Formula, Space group, System, Theory, Result
GdFeC2, Amm2, "(010) surface, 13.5 Å film", PBEsol+DMFT, maximum long-time d-shell magnetic moment in the paramagnetic phase 1.899 μ_B; maximum equal-time d-shell moment 2.328 μ_B
Fe2Ga3, P-3m1, -, PBEsol+DMFT, maximum long-time d-shell magnetic moment in the paramagnetic phase 1.364 μ_B; maximum equal-time d-shell moment 2.095 μ_B; QP mass enhancement 3.274
Ti6Al2C, Fm-3m, "(111) surface, 9.4 Å film", PBEsol+DMFT, maximum long-time d-shell magnetic moment in the paramagnetic phase 0.350 μ_B; maximum equal-time d-shell moment 1.646 μ_B; QP mass enhancement 1.263
Li1 O6 Ti3, R3, "neutral Va_Ti defect (site 1 of 3), 40-atom cell", PBEsol+DMFT, maximum long-time d-shell magnetic moment in the paramagnetic phase 0.040 μ_B; maximum equal-time d-shell moment 1.181 μ_B
Cu1 Ni3 O1, Pm3̄m, "neutral Va_O defect, 40-atom cell", PBEsol+DMFT, maximum long-time d-shell magnetic moment in the paramagnetic phase 0.458 μ_B; maximum equal-time d-shell moment 1.051 μ_B
Cr1 Fe1 Pd2 Pt4, P4/mmm, -, PBEsol+DMFT, maximum long-time d-shell magnetic moment in the paramagnetic phase 3.745 μ_B; maximum equal-time d-shell moment 3.941 μ_B
Al1 Cu2 Ti1, Fm3̄m, -, PBEsol+DMFT, maximum long-time d-shell magnetic moment in the paramagnetic phase 0.106 μ_B; maximum equal-time d-shell moment 1.660 μ_B
Al2 Co3 Mn1, P3̄m1, -, PBEsol+DMFT, maximum long-time d-shell magnetic moment in the paramagnetic phase 3.287 μ_B; maximum equal-time d-shell moment 3.498 μ_B
La2CoMnO6, P21/c, "(010) surface, 10.8 Å film", PBEsol+DMFT, maximum long-time d-shell magnetic moment in the paramagnetic phase 2.958 μ_B; maximum equal-time d-shell moment 3.150 μ_B
MnNiF6, R-3, "(11-20) surface, 12.4 Å film", PBEsol+DMFT, maximum long-time d-shell magnetic moment in the paramagnetic phase 2.956 μ_B; maximum equal-time d-shell moment 3.078 μ_B
Cu1 Ni1 Ti6, P4/mmm, -, PBEsol+DMFT, maximum long-time d-shell magnetic moment in the paramagnetic phase 0.181 μ_B; maximum equal-time d-shell moment 1.680 μ_B; QP mass enhancement 1.236
Co3 Fe3 Mn1, Fmm2, -, PBEsol+DMFT, maximum long-time d-shell magnetic moment in the paramagnetic phase 1.992 μ_B; maximum equal-time d-shell moment 2.644 μ_B
Ag1 Cl6 Cu1 Tl2, I4/mmm, -, PBEsol+DMFT, maximum long-time d-shell magnetic moment in the paramagnetic phase 0.010 μ_B; maximum equal-time d-shell moment 0.316 μ_B; QP mass enhancement 1.001
Mn2Fe, C2/m, "(001) surface, 11.2 Å film", PBEsol+DMFT, maximum long-time d-shell magnetic moment in the paramagnetic phase 1.398 μ_B; maximum equal-time d-shell moment 2.504 μ_B; QP mass enhancement 1.900
Al1 Fe9 Ga2, Immm, -, PBEsol+DMFT, maximum long-time d-shell magnetic moment in the paramagnetic phase 2.252 μ_B; maximum equal-time d-shell moment 2.562 μ_B
CuP2O4H4, P21/c, -, PBEsol+DMFT, maximum long-time d-shell magnetic moment in the paramagnetic phase 0.928 μ_B; maximum equal-time d-shell moment 0.970 μ_B
Mg1 O8 Rh3 Zn2, R3̄m, "neutral Va_O defect (next to 1 Mg, 2 Rh and 1 Zn), 28-atom cell", PBEsol+DMFT, maximum long-time d-shell magnetic moment in the paramagnetic phase 0.112 μ_B; maximum equal-time d-shell moment 1.119 μ_B
SrNi2V2O8, R-3, -, PBEsol+DMFT, maximum long-time d-shell magnetic moment in the paramagnetic phase 1.818 μ_B; maximum equal-time d-shell moment 1.874 μ_B
NiTa2Se6, C2/m, "sheet, 1 layer", PBEsol+DMFT, maximum long-time d-shell magnetic moment in the paramagnetic phase 0.021 μ_B; maximum equal-time d-shell moment 0.982 μ_B; QP mass enhancement 1.027
Fe4 Mn1 Sc1, F4̄3m, "neutral Fe_Mn defect, 24-atom cell", PBEsol+DMFT, maximum long-time d-shell magnetic moment in the paramagnetic phase 3.716 μ_B; maximum equal-time d-shell moment 3.839 μ_B
Br1 Co1 Te1, Cm, -, PBEsol+DMFT, maximum long-time d-shell magnetic moment in the paramagnetic phase 0.033 μ_B; maximum equal-time d-shell moment 1.359 μ_B
CuAu-type NbIr, -, "Ag_Nb defect, 1 in 16", PBEsol+DMFT, maximum long-time d-shell magnetic moment in the paramagnetic phase 0.263 μ_B; maximum equal-time d-shell moment 1.718 μ_B
Mo3Pb, Pm-3n, -, PBEsol+DMFT, maximum long-time d-shell magnetic moment in the paramagnetic phase 0.112 μ_B; maximum equal-time d-shell moment 1.780 μ_B; QP mass enhancement 1.134
Ge6 Mo1 Nb2, C222, -, PBEsol+DMFT, maximum long-time d-shell magnetic moment in the paramagnetic phase 0.090 μ_B; maximum equal-time d-shell moment 1.756 μ_B; QP mass enhancement 1.092
Nb1 Ni3 Se4, P4̄3m, -, PBEsol+DMFT, maximum long-time d-shell magnetic moment in the paramagnetic phase 0.380 μ_B; maximum equal-time d-shell moment 1.662 μ_B
(0 0 1)-oriented Ge1 Nb1 Ta1 surface, Pnma, 8.4 Å film, PBEsol+DMFT, maximum long-time d-shell magnetic moment in the paramagnetic phase 0.130 μ_B; maximum equal-time d-shell moment 1.749 μ_B; QP mass enhancement 1.065
C2 Er1 Ni1, Amm2, -, PBEsol+DMFT, maximum long-time d-shell magnetic moment in the paramagnetic phase 0.029 μ_B; maximum equal-time d-shell moment 1.060 μ_B; QP mass enhancement 1.075
Co2 Cu5, Immm, -, PBEsol+DMFT, maximum long-time d-shell magnetic moment in the paramagnetic phase 1.105 μ_B; maximum equal-time d-shell moment 1.639 μ_B; QP mass enhancement 3.070
Ru3Co, P63/mmc, "(0001) surface, 4.2 Å film", PBEsol+DMFT, maximum long-time d-shell magnetic moment in the paramagnetic phase 0.603 μ_B; maximum equal-time d-shell moment 1.631 μ_B; QP mass enhancement 1.548
Ca1 P1 Rh1, P2₁3, -, PBEsol+DMFT, maximum long-time d-shell magnetic moment in the paramagnetic phase 0.010 μ_B; maximum equal-time d-shell moment 1.095 μ_B; QP mass enhancement 1.044
B2 CoSi, -, "Ti_Co defect, 6.25% Ti", PBEsol+DMFT, maximum long-time d-shell magnetic moment in the paramagnetic phase 0.376 μ_B; maximum equal-time d-shell moment 1.668 μ_B
Ni3 Si2 Zn1, P6/mmm, "neutral Va_Si defect, 36-atom cell", PBEsol+DMFT, maximum long-time d-shell magnetic moment in the paramagnetic phase 0.061 μ_B; maximum equal-time d-shell moment 0.964 μ_B